{"formula": "NbAs", "sg": "I41md", "case": "free-standing 1.21 nm thick (100) film, 7 atomic layers, 300 K, current along [001]", "xc": "PBEsol + non-self-consistent spin-orbit coupling on rescaled r²SCAN geometries", "remark": "not checked against measurements; functionals differ widely on its moments", "ballistic conductance per unit width for a Fermi level shift of -0.2 eV [G₀/nm]": 2.28, "ballistic conductance per unit width for a Fermi level shift of -0.1 eV [G₀/nm]": 2.50, "ballistic conductance per unit width for a Fermi level shift of +0.1 eV [G₀/nm]": 1.50, "ballistic conductance per unit width for a Fermi level shift of +0.2 eV [G₀/nm]": 2.13}
{"formula": "TiSi2", "sg": "Fddd", "case": "free-standing 1.49 nm thick (001) film, with a the shortest axis and c the longest, 7 atomic layers, 300 K, current along [100]", "xc": "RPBE on rescaled r²SCAN geometries", "remark": "not checked against measurements", "Sharvin conductance per unit width [G₀/nm]": 9.07, "Sharvin conductance per unit area [×10¹⁵ S/m²]": 0.466, "ratio of ballistic conductance per cross-sectional area to that of the bulk": 0.705, "σ/σ_bulk (same constant τ)": 0.485}
{"formula": "cubic copper (Cu)", "sg": "Fm-3m, #225", "case": "freestanding (111) thin film (t = 1.86 nm), 9 atomic planes, ordered array of 9 O adatoms per nm² on the upper surface, at 300 K, current flow in the [1-21] direction", "xc": "RPBE on rescaled r²SCAN geometries", "remark": "not checked against measurements; functionals differ widely on its moments", "ballistic conductance per unit width for a Fermi level shift of -0.2 eV [G₀/nm]": 19.9, "ballistic conductance per unit width for a Fermi level shift of -0.1 eV [G₀/nm]": 20.9, "ballistic conductance per unit width for a Fermi level shift of +0.1 eV [G₀/nm]": 20.2, "ballistic conductance per unit width for a Fermi level shift of +0.2 eV [G₀/nm]": 21.2}
{"formula": "cubic molybdenum (Mo)", "sg": "Im-3m, #229", "case": "freestanding (111) thin film (t = 0.18 nm), 2 monolayers, 300 K, transport along [1-21]", "xc": "DFT (r2SCAN)", "remark": "not checked against measurements; magnetic here, unlike the bulk, perhaps spuriously", "ballistic conductance per unit width for a Fermi level shift of -0.2 eV [G₀/nm]": 0.000, "ballistic conductance per unit width for a Fermi level shift of -0.1 eV [G₀/nm]": 0.000, "ballistic conductance per unit width for a Fermi level shift of +0.1 eV [G₀/nm]": 0.000, "ballistic conductance per unit width for a Fermi level shift of +0.2 eV [G₀/nm]": 0.000}
{"formula": "cubic titanium(III) nitride (TiN)", "sg": "Fm-3m, #225", "case": "freestanding (100) thin film (t = 0.21 nm), 1-atomic-layer slab, [001] transport direction, 300 K", "xc": "DFT (r2SCAN)", "remark": "not checked against measurements; magnetic here, unlike the bulk, perhaps spuriously; another spin state competes", "Sharvin conductance per unit width [G₀/nm]": 1.08, "Sharvin conductance per unit area [×10¹⁵ S/m²]": 0.395, "ratio of ballistic conductance per cross-sectional area to that of the bulk": 0.351, "σ/σ_bulk (same constant τ)": 0.238, "majority-spin fraction of the ballistic conductance [%]": 75}
{"formula": "hexagonal molybdenum monophosphide (MoP)", "sg": "P-6m2, #187", "case": "freestanding (10-10) thin film (t = 3.08 nm), asymmetric slab of 22 atomic layers, P-terminated top surface, T = 300 K, transport along [0001]", "xc": "PBEsol + non-self-consistent spin-orbit coupling on rescaled r²SCAN geometries", "remark": "not checked against measurements", "Sharvin conductance per unit width [G₀/nm]": 22.8, "Sharvin conductance per unit area [×10¹⁵ S/m²]": 0.576, "ratio of ballistic conductance per cross-sectional area to that of the bulk": 0.761, "σ/σ_bulk (same constant τ)": 0.562}
{"formula": "orthorhombic nickel monosilicide (NiSi)", "sg": "Pnma, #62", "case": "freestanding (001) thin film (t = 3.06 nm), atomic layers: 44, termination: Si on Ni (both faces), unrelaxed first interlayer spacing: 0.59 Å, temperature: 300 K, current direction: [100]", "xc": "DFT (r2SCAN)", "remark": "not checked against measurements; a slightly lower magnetic state may exist", "Sharvin conductance per unit width [G₀/nm]": 21.5, "Sharvin conductance per unit area [×10¹⁵ S/m²]": 0.543, "ratio of ballistic conductance per cross-sectional area to that of the bulk": 0.838, "σ/σ_bulk (same constant τ)": 0.700}
{"formula": "tetragonal copper dialuminide (CuAl2)", "sg": "I4/mcm, #140", "case": "freestanding (110) thin film (t = 1.41 nm), 13 atomic layers, symmetric Al termination, as-cut d12 = 1.35 Å to the subsurface Al layer, T = 300 K, I ∥ [1-1-1]", "xc": "DFT (r2SCAN)", "remark": "not checked against measurements", "ballistic conductance per unit width for a Fermi level shift of -0.2 eV [G₀/nm]": 14.4, "ballistic conductance per unit width for a Fermi level shift of -0.1 eV [G₀/nm]": 14.1, "ballistic conductance per unit width for a Fermi level shift of +0.1 eV [G₀/nm]": 13.9, "ballistic conductance per unit width for a Fermi level shift of +0.2 eV [G₀/nm]": 12.9}
{"formula": "cubic wolfram (W)", "sg": "Im-3m, #229", "case": "freestanding (100) thin film (t = 1.75 nm), 11 monolayers, 300 K, transport along [001]", "xc": "PBEsol + non-self-consistent spin-orbit coupling on rescaled r²SCAN geometries", "remark": "not checked against measurements", "Sharvin conductance per unit width [G₀/nm]": 11.9, "Sharvin conductance per unit area [×10¹⁵ S/m²]": 0.532, "ratio of ballistic conductance per cross-sectional area to that of the bulk": 0.598, "σ/σ_bulk (same constant τ)": 0.313}
{"formula": "hexagonal tantalum(III) nitride (TaN)", "sg": "P-6m2, #187", "case": "freestanding (11-20) thin film (t = 1.17 nm), 8 monolayers, 300 K, transport along [1-100]", "xc": "PBEsol on rescaled r²SCAN geometries", "remark": "not checked against measurements; functionals differ widely on its moments", "Sharvin conductance per unit width [G₀/nm]": 4.28, "Sharvin conductance per unit area [×10¹⁵ S/m²]": 0.284, "ratio of ballistic conductance per cross-sectional area to that of the bulk": 6.12, "σ/σ_bulk (same constant τ)": 3.49, "majority-spin fraction of the ballistic conductance [%]": 58}
{"formula": "hexagonal elemental ruthenium (Ru)", "sg": "P6_3/mmc, #194", "case": "freestanding (0001) thin film (t = 1.07 nm), 5 atomic planes, ordered array of 7.9 F adatoms per nm² on the upper surface, at 300 K, current flow in the [1-100] direction", "xc": "RPBE on rescaled r²SCAN geometries", "remark": "not checked against measurements", "ballistic conductance per unit width for a Fermi level shift of -0.2 eV [G₀/nm]": 17.6, "ballistic conductance per unit width for a Fermi level shift of -0.1 eV [G₀/nm]": 19.9, "ballistic conductance per unit width for a Fermi level shift of +0.1 eV [G₀/nm]": 21.2, "ballistic conductance per unit width for a Fermi level shift of +0.2 eV [G₀/nm]": 21.1}
{"formula": "hexagonal osmium (Os)", "sg": "P6_3/mmc, #194", "case": "freestanding (10-10) thin film (t = 0.47 nm), 4-atomic-layer slab, Os termination on both sides, each cut 0.79 Å above the adjacent layer, 300 K, current ∥ [1-210]", "xc": "PBEsol + non-self-consistent spin-orbit coupling on rescaled r²SCAN geometries", "remark": "not checked against measurements", "Sharvin conductance per unit width [G₀/nm]": 7.85, "Sharvin conductance per unit area [×10¹⁵ S/m²]": 1.29, "ratio of ballistic conductance per cross-sectional area to that of the bulk": 1.14, "σ/σ_bulk (same constant τ)": 0.723}